Calculated properties

amorphous Ga-Zn-O with Ga:Zn = 1:2, Ga atom (bonded to 4 O; 3.70 Å from the defect) at an O vacancy holding one H (charge -1; as H on metal; the missing O was bonded to 1 Ga and 3 Zn; nearest metals Zn at 1.8 Å, Zn at 1.9 Å, Zn at 1.9 Å, Ga at 2.3 Å and Zn at 3.2 Å) / r²SCAN (remark: not checked against measurements; a learned potential made the glass; metals trap two of the electrons, and in HSE06 such forms are almost never as stable as charge +1; without the cell's charged background, about 0.2 eV higher per unit of positive charge; with the core hole its sign may differ) / Ga 1s binding energy shift in the initial-state approximation, relative to the Ga mean in the pristine film: -0.18 eV / initial-state chemical shift of the Ga 1s XPS binding energy from the same atom's defect-free value: 0.13 eV